The etch reaction CuCl(s) + dmpe(g) → CuCl(dmpe)(g) (dmpe = 1,2-bis(dimethylphosphino)ethane) of bulk CuCl in F-43m was studied in rev-vdW-DF2//r²SCAN+rVV10 (remark: only r2SCAN+rVV10 has a lab check's verdict), where its overall energy of reaction per atom etched equals -0.45 eV. The etch reaction SnF4(s) + 4 H2(g) → SnH4(g) + 4 HF(g) of SnF4 bulk in I4/mmm was studied in r²SCAN+rVV10, where its overall energy of reaction per atom etched equals 3.69 eV. Within r²SCAN+rVV10, the reaction Hf* + 4 F* + 3 HCl(g) → Hf vacancy + HfFCl3(g) + 3 HF(g) at a top Hf atom (originally bonded to 6 F; already out on the surface, 6.3 Å from its lattice site) on fluorinated monoclinic HfO2(-111), with 18.3 F per nm² (in a rebuilt form of the surface, 1.31 nm² cell) (remark: this method missed its lab check on which materials etch; the surface has many rebuilt forms, and lower ones may exist; the surface is metastable, as it has a lower form) is found to have an overall energy of reaction per atom etched of 3.16 eV. Within r²SCAN+rVV10, the etch reaction CrF3(s) + 2 HNMe2(g) → CrF(NMe2)2(g) + 2 HF(g) of CrF3 bulk in R-3c is found to have an overall energy of reaction per atom etched of 4.64 eV. The reaction Ga* + 3 F* + 3 Zn(C2H5)2(g) → Ga vacancy + Ga(C2H5)3(g) + 3 ZnF(C2H5)(g) at a top Ga atom (originally bonded to 5 F) on GaF3(01-12) (5-fold-coordinated site) (2.01 nm² surface cell) was studied in RPBE//r²SCAN+rVV10 (remark: r2SCAN+rVV10 missed its lab check on which materials etch), where its overall energy of reaction per atom etched equals 1.60 eV. The reaction Sc* + 3 F* + 3 Htfac(g) → Sc vacancy + Sc(tfac)3(g) + 3 HF(g) (tfac = trifluoroacetylacetonate) at a top Sc atom (originally bonded to 5 F) on ScF3(100) (5-fold-coordinated site) (1.62 nm² surface cell) was studied in r²SCAN+rVV10 (remark: this method missed its lab check on which materials etch; includes a rearrangement of the surface; the vacancy's form may be peculiar to r2SCAN+rVV10), where its overall energy of reaction per atom etched equals 3.98 eV. The reaction Sn* + 4 F* + 4 iPrOH(g) → Sn vacancy + Sn(OiPr)4(g) + 4 HF(g) at a top Sn atom (originally bonded to 5 O and 1 F) on fluorinated (110) surface of rutile SnO2 bearing 9.3 F atoms per nm² (1.29 nm² surface cell) was studied in rev-vdW-DF2//r²SCAN+rVV10 (remark: r2SCAN+rVV10 missed its lab check on which materials etch; sensitive to the slab's thickness), where its overall energy of reaction per atom etched equals 5.57 eV. The reaction Ag* + Cl* + THF(g) → Ag vacancy + AgCl(THF)(g) at a top Ag atom (originally bonded to 4 Cl) on (100) facet of AgCl (1.81 nm² surface cell) was studied in r²SCAN+rVV10 (remark: not checked against measurements; the whole slab distorted, so it may not be the real surface), where its overall energy of reaction per atom etched equals 1.96 eV. Within HSE06-D3(BJ)//r²SCAN+rVV10, the reaction Ca* + 2 F* + 2 H(Me2amd)(g) → Ca vacancy + Ca(Me2amd)2(g) + 2 HF(g) (Me2amd = N,N'-dimethylacetamidinate) at a top Ca atom (originally bonded to 7 F) on (111) facet of CaF2 (1.52 nm² surface cell) (remark: r2SCAN+rVV10 missed its lab check on which materials etch) is found to have an overall energy of reaction per atom etched of 6.97 eV. The reaction La* + 3 Cl* + Htfac(g) → La vacancy + LaCl2(tfac)(g) + HCl(g) (tfac = trifluoroacetylacetonate) at a top La atom (originally bonded to 8 Cl) on (10-10) facet of LaCl3 (1.96 nm² surface cell) was studied in HSE06-D3(BJ)//r²SCAN+rVV10 (remark: r2SCAN+rVV10 missed its lab check on which materials etch), where its overall energy of reaction per atom etched equals 4.54 eV. Within rev-vdW-DF2//r²SCAN+rVV10, the reaction Zr* + 4 F* + Zn(C2H5)2(g) → Zr vacancy + ZrF3(C2H5)(g) + ZnF(C2H5)(g) at a top Zr atom (originally bonded to 6 F) on ZrF4 (amorphous) (1.39 nm² surface cell) (remark: r2SCAN+rVV10 missed its lab check on which materials etch; one site of one small amorphous model) is found to have an overall energy of reaction per atom etched of 3.51 eV. The reaction Mg* + 2 HCl(g) + PEt3(g) → Mg vacancy holding 2 H + MgCl2(PEt3)(g) at a top Mg atom (originally bonded to 5 O) on MgO (100) surface, no adsorbates (1.41 nm² surface cell) was studied in HSE06-D3(BJ)//r²SCAN+rVV10 (remark: not checked against measurements), where its overall energy of reaction per atom etched equals -0.07 eV. The etch reaction AlF3(s) + 3 Htfac(g) → Al(tfac)3(g) + 3 HF(g) (tfac = trifluoroacetylacetonate) of AlF3 bulk in R-3c was studied in HSE06-D3(BJ)//r²SCAN+rVV10 (remark: only r2SCAN+rVV10 has a lab check's verdict), where its overall energy of reaction per atom etched equals 1.84 eV. The reaction Ga* + 3 HCl(g) + en(g) → Ga vacancy holding 3 H + GaCl3(en)(g) (en = ethylenediamine) at a top Ga atom (originally bonded to 3 O) on bare β-Ga2O3(010) (1.37 nm² cell) was studied in r²SCAN+rVV10 (remark: not checked against measurements; the surface is metastable, as it has a lower form), where its overall energy of reaction per atom etched equals -5.63 eV. Within rev-vdW-DF2//r²SCAN+rVV10, the etch reaction MnCl2(s) + 2 THF(g) → MnCl2(THF)2(g) of MnCl2 bulk in R-3m (remark: only r2SCAN+rVV10 has a lab check's verdict) is found to have an overall energy of reaction per atom etched of 0.22 eV. Within RPBE//r²SCAN+rVV10, the reaction Mg* + 2 F* + CF3COOH(g) → Mg vacancy + MgF(CF3COO)(g) + HF(g) at a top Mg atom (originally bonded to 5 F) on (110) facet of MgF2 (1.58 nm² surface cell) (remark: r2SCAN+rVV10 missed its lab check on which materials etch) is found to have an overall energy of reaction per atom etched of 4.04 eV. Within RPBE//r²SCAN+rVV10, the reaction Hf* + 4 F* + 2 SiCl4(g) → Hf vacancy + HfF2Cl2(g) + 2 SiFCl3(g) at a top Hf atom (originally bonded to 6 F) on (-111) facet of HfF4 (1.78 nm² surface cell) (remark: r2SCAN+rVV10 missed its lab check on which materials etch) is found to have an overall energy of reaction per atom etched of 0.67 eV. The reaction Ti* + 4 F* + 2 H2(g) → Ti vacancy + TiH2F2(g) + 2 HF(g) at a top Ti atom (originally bonded to 4 O and 2 F) on fluorinated anatase TiO2(101), with 10.3 F per nm² (1.16 nm² surface cell) was studied in rev-vdW-DF2//r²SCAN+rVV10 (remark: r2SCAN+rVV10 missed its lab check on which materials etch), where its overall energy of reaction per atom etched equals 7.10 eV. The reaction Cd* + 2 F* + 2 Si(CH3)3(OCH3)(g) → Cd vacancy + Cd(OCH3)2(g) + 2 SiF(CH3)3(g) at a top Cd atom (originally bonded to 7 F) on (111) facet of CdF2 (1.50 nm² surface cell) was studied in rev-vdW-DF2//r²SCAN+rVV10 (remark: r2SCAN+rVV10 missed its lab check on which materials etch), where its overall energy of reaction per atom etched equals 3.52 eV. Within rev-vdW-DF2//r²SCAN+rVV10, the reaction Cu* + Br* + CO(g) → Cu vacancy + CuBr(CO)(g) at a top Cu atom (originally bonded to 3 Br) on CuBr(110) (1.78 nm² cell) (remark: not checked against measurements; the whole slab distorted, so it may not be the real surface) is found to have an overall energy of reaction per atom etched of 0.44 eV. The reaction Co* + 2 Cl* + 2 CO(g) → CoCl2(CO)2(g) at the added Co atom (originally bonded to 4 Cl) on CoCl2(10-14) with a single CoCl2 unit added (1.49 nm² surface cell) was studied in HSE06-D3(BJ)//r²SCAN+rVV10 (remark: not checked against measurements; another spin state is close in energy), where its overall energy of reaction per atom etched equals 0.24 eV. The reaction Ni* + 2 F* + 2 Ga(NMe2)3(g) → Ni vacancy + Ni(NMe2)2(g) + 2 GaF(NMe2)2(g) at a top Ni atom (originally bonded to 5 F) on (110) facet of NiF2 (1.20 nm² surface cell) was studied in rev-vdW-DF2//r²SCAN+rVV10 (remark: r2SCAN+rVV10 missed its lab check on which materials etch; its electronic state is in doubt), where its overall energy of reaction per atom etched equals 2.58 eV. The etch reaction SrF2(s) + PMe3(g) → SrF2(PMe3)(g) of SrF2 bulk in Fm-3m was studied in r²SCAN+rVV10, where its overall energy of reaction per atom etched equals 3.85 eV. The etch reaction MgCl2(s) + SMe2(g) → MgCl2(SMe2)(g) of bulk MgCl2 in R-3m was studied in HSE06-D3(BJ)//r²SCAN+rVV10 (remark: only r2SCAN+rVV10 has a lab check's verdict), where its overall energy of reaction per atom etched equals 1.75 eV. The reaction Hf* + 4 F* + CH3OH(g) → HfF3(OCH3)(g) + HF(g) at the added Hf atom (originally bonded to 6 F) on HfF4(100) with a single HfF4 unit added (1.52 nm² surface cell) was studied in r²SCAN+rVV10 (remark: this method missed its lab check on which materials etch), where its overall energy of reaction per atom etched equals 2.48 eV. The reaction Hf* + 4 Cl* + 3 CH3COOH(g) → Hf vacancy + HfCl(CH3COO)3(g) + 3 HCl(g) at a top Hf atom (originally bonded to 4 O and 3 Cl) on surface-chlorinated monoclinic HfO2(-111) (Cl coverage: 9.2 atoms/nm²) (1.31 nm² surface cell) was studied in rev-vdW-DF2//r²SCAN+rVV10 (remark: r2SCAN+rVV10 missed its lab check on which materials etch; includes the strain of a crowded layer; may include a rearrangement of the surface), where its overall energy of reaction per atom etched equals 0.50 eV. The reaction Cu* + HCl(g) + PMe3(g) → Cu vacancy holding 1 H + CuCl(PMe3)(g) at a top Cu atom (originally bonded to 1 O) on bare Cu2O(111) (1.24 nm² cell) was studied in HSE06-D3(BJ)//r²SCAN+rVV10 (remark: not checked against measurements; its electronic state is in doubt), where its overall energy of reaction per atom etched equals -0.06 eV. Within HSE06-D3(BJ)//r²SCAN+rVV10, the etch reaction NiCl2(s) + 2 CH3COOH(g) → Ni(CH3COO)2(g) + 2 HCl(g) of NiCl2 bulk in R-3m (remark: only r2SCAN+rVV10 has a lab check's verdict; a structure isn't fully relaxed; another spin state is close in energy) is found to have an overall energy of reaction per atom etched of 2.97 eV. Within rev-vdW-DF2//r²SCAN+rVV10, the reaction Fe* + 2 Cl* + 2 NH3(g) → Fe vacancy + FeCl2(NH3)2(g) at a top Fe atom (originally bonded to 5 Cl) on FeCl2(10-14) (1.50 nm² cell) (remark: not checked against measurements; includes a rearrangement of the surface; its electronic state is in doubt; the vacancy's form may be peculiar to r2SCAN+rVV10) is found to have an overall energy of reaction per atom etched of -0.42 eV. The etch reaction CuI(s) + CH4(g) → Cu(CH3)(g) + HI(g) of CuI bulk in F-43m was studied in r²SCAN+rVV10, where its overall energy of reaction per atom etched equals 4.54 eV. Within r²SCAN+rVV10, the reaction Co* + 2 H(Me2amd)(g) → Co vacancy holding 2 H + Co(Me2amd)2(g) (Me2amd = N,N'-dimethylacetamidinate) at a top Co atom (originally bonded to 5 O) on CoO (100) surface, no adsorbates (1.42 nm² surface cell) (remark: this method missed its lab check on which materials etch; a structure isn't fully relaxed; another spin state is close in energy) is found to have an overall energy of reaction per atom etched of 0.71 eV. Within r²SCAN+rVV10, the etch reaction BaF2(s) + CH3OH(g) → BaF(OCH3)(g) + HF(g) of BaF2 bulk in Fm-3m is found to have an overall energy of reaction per atom etched of 4.80 eV.